Task: estimate the PBEsol ΔSCF on r2SCAN+rVV10 geometries result for a C atom (in a molecule with no bond to the surface; bonded to 3 H and N; one of 4 alike) of intact adsorbed Mo(NtBu)2(NMe2)2 on β-Si3N4(0001) termination carrying 6.0 NH2 + 6.0 NH per nm² (coverage 0.67 per nm²) (remark: its lab check passed, but had no case like this).
Answer: core-level C 1s binding energy (from the vacuum level of the adsorbate-free surface, calibrated to one measured line) 289.81 eV

Task: estimate the HSE06 ΔSCF on r2SCAN+rVV10 geometries result for a C atom (in a molecule with no bond to the surface; bonded to 3 H and N; one of 8 alike) of intact adsorbed Zr(NMe2)4 on silanol-terminated SiO2 (α-cristobalite, (101) face) with 4.9 single ≡Si–OH sites per nm² (coverage 0.61 per nm²) (remark: its lab check passed, but had no case like this; at best metastable, as a reacted form is lower).
Answer: core-level C 1s binding energy (from the vacuum level of the adsorbate-free surface, calibrated to one measured line) 291.32 eV

Q: What does PBEsol ΔSCF on r2SCAN+rVV10 geometries give for a C atom (bonded to 3 H and N; one of 2 alike) of intact adsorbed SiMe3(NMe2) on fluorinated (001)-oriented m-HfO2 slab with 7.6 bridge-bonded F atoms per nm² (coverage 0.95 per nm²) (remark: its lab check passed, but had no case like this; one of several forms of this termination; the surface is metastable, as it has a lower form)?
A: The core-level C 1s binding energy (from the vacuum level of the adsorbate-free surface, calibrated to one measured line) is 290.85 eV.

Q: What does RPBE ΔSCF on r2SCAN+rVV10 geometries give for a C atom (bonded to 3 H and N; one of 3 alike) of intact adsorbed AlH3(NMe3) on uncovered (111) face of copper (coverage 1.14 per nm²) (remark: its lab check passed, but had no case like this; at best metastable, as a reacted form is lower; the hole is probably overscreened in this small cell; a charge-transfer final state, so the main line may lie higher)?
A: The core-level C 1s binding energy (from the Fermi level, calibrated to one measured line) is 287.12 eV.

Task: estimate the r2SCAN ΔSCF on r2SCAN+rVV10 geometries result for a C atom (in C6H16HfN2; bonded to 2 H, N and C; one of 2 alike) of the adsorbed product of the step O-H* + O-Hf(NEtMe)3* → (O)2Hf(NEtMe)2* + HNEtMe (earlier: Hf(NEtMe)4 binds at O-H and loses NEtMe as HNEtMe) on hydroxylated monoclinic ZrO2(-111), with 4.5 bridging OH per nm² (coverage 0.75 per nm²) (remark: its lab check passed, but had no case like this; the product may have lower forms).
Answer: core-level C 1s binding energy (from the vacuum level of the adsorbate-free surface, calibrated to one measured line) 290.03 eV

Task: estimate the PBEsol ΔSCF on r2SCAN+rVV10 geometries result for a C atom (bonded to 3 H and C) of intact adsorbed BuNH2 on bare W(110) (coverage 0.88 per nm²) (remark: its lab check passed, but had no case like this; the hole is probably overscreened in this small cell).
Answer: core-level C 1s binding energy (from the Fermi level, calibrated to one measured line) 284.78 eV

Task: estimate the r2SCAN ΔSCF on r2SCAN+rVV10 geometries result for a C atom (in C7H20NSi, which has no bond to the surface; bonded to 2 H, N and C; one of 2 alike) of reacted SiMe3(NEt2) (turned into C7H20NSi (with H from the slab, with no bond to the surface)) on hydroxylated anatase TiO2(001) surface (4.7 terminal OH/nm²) (coverage 0.78 per nm²) (remark: its lab check passed, but had no case like this; the real surface's full reconstruction is left out; other products may be lower).
Answer: core-level C 1s binding energy (from the vacuum level of the adsorbate-free surface, calibrated to one measured line) 292.21 eV

Q: What does r2SCAN ΔSCF on r2SCAN+rVV10 geometries give for a C atom (in C3H9Si; bonded to 3 H and Si; one of 2 alike) of reacted SiMe3(OMe) (split into C3H9Si (on Si and Ti) and CH3O (on Ti)) on bare C54-phase TiSi2(001) (coverage 0.64 per nm²) (remark: its lab check passed, but had no case like this; the thin slab distorts; the surface is metastable, as it has a lower form; other products may be lower)?
A: The core-level C 1s binding energy (from the Fermi level, calibrated to one measured line) is 284.22 eV.

Task: estimate the r2SCAN ΔSCF on r2SCAN+rVV10 geometries result for a C atom (in CH2O2; bonded to H and 2 O, and to Si of the surface) of reacted HCOOH (inserted into a surface Si-Si bond) on (2×1)-reconstructed Si(100) surface with each dimer atom capped by one F (coverage 0.85 per nm²) (remark: other products may be lower).
Answer: core-level C 1s binding energy (from the vacuum level of the adsorbate-free surface, calibrated to one measured line) 293.45 eV

Q: What does HSE06 ΔSCF on r2SCAN+rVV10 geometries give for a C atom (in C5HF6O2; bonded to 3 F and C; C-F 1.34 to 1.35 Å, C-C 1.56 Å) of reacted hexafluoroacetylacetone (enol) (split into C5HF6O2 (on Ga and N) and H (on N)) on bare GaN (10-10) substrate (coverage 1.01 per nm²) (remark: its lab check passed, but had no case like this; other products may be lower)?
A: The core-level C 1s binding energy (from the vacuum level of the adsorbate-free surface, calibrated to one measured line) is 296.70 eV.

Q: What does PBEsol ΔSCF on r2SCAN+rVV10 geometries give for a C atom (bonded to 2 H, N and C; one of 4 alike) of intact adsorbed SiH2(NEt2)2 on bare MgO (100) substrate (coverage 0.57 per nm²) (remark: its lab check passed, but had no case like this)?
A: The core-level C 1s binding energy (from the vacuum level of the adsorbate-free surface, calibrated to one measured line) is 289.95 eV.

Q: What does PBEsol ΔSCF on r2SCAN+rVV10 geometries give for a C atom (in C4H12NSi; bonded to 3 H and C; one of 2 alike) of the adsorbed product of the step O-H* + SiH2(NEt2)2 → O-SiH2(NEt2)* + HNEt2 on hydroxylated wurtzite ZnO(10-10), with 3.0 terminal OH, 3.0 bridging OH and 3.0 H2O per nm² (coverage 0.75 per nm²) (remark: its lab check passed, but had no case like this; the product may have lower forms)?
A: The core-level C 1s binding energy (from the vacuum level of the adsorbate-free surface, calibrated to one measured line) is 289.35 eV.

Task: estimate the HSE06 ΔSCF on r2SCAN+rVV10 geometries result for a C atom (in C5H7O2; bonded to O and 2 C; one of 2 alike) of reacted acetylacetone (enol) (split into C5H7O2 (on Al) and H (on O)) on α-Al2O3(1-102) after hydroxylation, with 4.1 OH/nm² in terminal and 4.1 OH/nm² in bridging positions (coverage 0.82 per nm²) (remark: other products may be lower).
Answer: core-level C 1s binding energy (from the vacuum level of the adsorbate-free surface, calibrated to one measured line) 292.57 eV

Q: What does r2SCAN ΔSCF on r2SCAN+rVV10 geometries give for a C atom (bonded to H and 2 C; one of 3 alike) of intact adsorbed pyridine on (2×1)-reconstructed Si0.5Ge0.5(100) with each dimer atom capped by a single Cl (coverage 0.82 per nm²) (remark: one random arrangement of the alloy; a bond of the surface opens; less sure, as electrons probably drifted into a level that the hole pulls down)?
A: The core-level C 1s binding energy (from the vacuum level of the adsorbate-free surface, calibrated to one measured line) is 291.33 eV.

Q: What does HSE06 ΔSCF on r2SCAN+rVV10 geometries give for a C atom (in C4H13N2Si; bonded to 3 H and N; one of 4 alike) of the adsorbed product of the step O-H* + SiH(NMe2)3 → O-SiH(NMe2)2* + HNMe2 on hydroxyl-terminated bixbyite In2O3(111) with 3.4 bridging OH groups per square nanometer (coverage 0.56 per nm²) (remark: its lab check passed, but had no case like this; the product may have lower forms)?
A: The core-level C 1s binding energy (from the vacuum level of the adsorbate-free surface, calibrated to one measured line) is 290.17 eV.

Task: estimate the HSE06 ΔSCF on r2SCAN+rVV10 geometries result for a C atom (in C7H12NOZr; bonded to H, 2 C and Zr; one of 5 alike) of the adsorbed product of the step O-Zr(C5H5)(NMe2)2* + H2O → O-Zr(C5H5)(NMe2)(OH)* + HNMe2 (earlier: ZrCp(NMe2)3 binds at O-H and loses NMe2 as HNMe2) on hydroxylated hexagonal La2O3(0001), with 10.0 OH per nm² (coverage 0.83 per nm²) (remark: its lab check passed, but had no case like this; one of several forms of this termination; the surface is metastable, as it has a lower form; the product may have lower forms; a little less sure, as it converged slowly).
Answer: core-level C 1s binding energy (from the vacuum level of the adsorbate-free surface, calibrated to one measured line) 288.21 eV